With r2SCAN, we obtain for the (11-20) surface of MnGa [R-3m] (remark: on (11−20), next to Mn) a r²SCAN barrier height ΔE‡ for dissociating adsorbed NH3 of 1.19 eV, a DFT-r2SCAN reaction barrier for NH3 dissociation starting from the free molecule and clean surface of 0.25 eV and a transition-state energy ETS for dissociative adsorption of NH3 (r²SCAN) of 0.246 eV.

Calculations on the (001) surface of LaGe [Pnma] with r2SCAN (remark: on (001), N next to La, H to Ge and La) yield a r²SCAN barrier height ΔE‡ for dissociating adsorbed NH3 of 0.60 eV.

Calculations on a cubic Laves phase HfFe2(311) slab with r2SCAN (remark: on (311), N next to Hf, H to Fe and Hf) yield a r²SCAN barrier height ΔE‡ for dissociating adsorbed NH3 of 0.71 eV and a transition-state energy ETS for dissociative adsorption of NH3 (r²SCAN) of -0.591 eV.

With r2SCAN, we obtain for a GaSnO2(01-12) slab [R-3m, #166] (remark: on (01−12), N next to Ga, H to O) a r²SCAN barrier height ΔE‡ for dissociating adsorbed NH3 of 0.68 eV and a transition-state energy ETS for dissociative adsorption of NH3 (r²SCAN) of -0.151 eV.

Calculations on a ScNi3Ga2(0001) slab [P6_3/mmc, #194] with r2SCAN (remark: on (0001), next to Ni) yield a r²SCAN barrier height ΔE‡ for dissociating adsorbed NH3 of 1.36 eV, a DFT-r2SCAN reaction barrier for NH3 dissociation starting from the free molecule and clean surface of 0.61 eV and a transition-state energy ETS for dissociative adsorption of NH3 (r²SCAN) of 0.61 eV.

With r2SCAN, we obtain for a ZrAuZn4(0001) slab [P6/mmm, #191] (remark: on (0001), next to Au) a r²SCAN barrier height ΔE‡ for dissociating adsorbed NH3 of 1.91 eV, a DFT-r2SCAN reaction barrier for NH3 dissociation starting from the free molecule and clean surface of 1.23 eV and a transition-state energy ETS for dissociative adsorption of NH3 (r²SCAN) of 1.234 eV.

Calculations on a KCu2Ga3(100) slab [Cmcm, #63] with r2SCAN (remark: on the KGa side of (100), N next to K, H to Ga and K) yield a r²SCAN barrier height ΔE‡ for dissociating adsorbed NH3 of 1.16 eV, a DFT-r2SCAN reaction barrier for NH3 dissociation starting from the free molecule and clean surface of 0.70 eV and a transition-state energy ETS for dissociative adsorption of NH3 (r²SCAN) of 0.702 eV.

Calculations on a Nd5AsS4(001) slab [I4/mmm, #139] with r2SCAN (remark: on the second side of (001), next to Nd) yield a r²SCAN barrier height ΔE‡ for dissociating adsorbed NH3 of 1.69 eV, a DFT-r2SCAN reaction barrier for NH3 dissociation starting from the free molecule and clean surface of 0.99 eV, a r2SCAN dissociative adsorption energy of NH3 (adjacent fragments) of -0.41 eV and a transition-state energy ETS for dissociative adsorption of NH3 (r²SCAN) of 0.986 eV.

Calculations on the (111) surface of Eu3Ge5 [Cmcm] with r2SCAN (remark: on (111), N next to Eu, H to Eu and Ge) yield a r²SCAN barrier height ΔE‡ for dissociating adsorbed NH3 of 0.90 eV, a DFT-r2SCAN reaction barrier for NH3 dissociation starting from the free molecule and clean surface of 0.14 eV, a r2SCAN dissociative adsorption energy of NH3 (adjacent fragments) of -0.73 eV and a transition-state energy ETS for dissociative adsorption of NH3 (r²SCAN) of 0.141 eV.

With r2SCAN, we obtain for a Ti3NbIn2N2(10-10) slab [P3m1, #156] (remark: on the first side of (10−10), next to Ti) a r²SCAN barrier height ΔE‡ for dissociating adsorbed NH3 of 1.01 eV and a transition-state energy ETS for dissociative adsorption of NH3 (r²SCAN) of -0.003 eV.

Calculations on a Li4Pr3Sn4(011) slab [Immm, #71] with r2SCAN (remark: on (011), N next to Pr, H to Pr and Sn) yield a r²SCAN barrier height ΔE‡ for dissociating adsorbed NH3 of 1.14 eV, a DFT-r2SCAN reaction barrier for NH3 dissociation starting from the free molecule and clean surface of 0.21 eV and a transition-state energy ETS for dissociative adsorption of NH3 (r²SCAN) of 0.212 eV.

Calculations on a Tb4HgS2(0001) slab [R-3m, #166] with r2SCAN (remark: on (0001), next to Tb) yield a r²SCAN barrier height ΔE‡ for dissociating adsorbed NH3 of 0.63 eV, a transition-state energy ETS for dissociative adsorption of NH3 (r²SCAN) of -0.335 eV and a r2SCAN dissociative adsorption energy of NH3 (adjacent fragments) of -3.01 eV.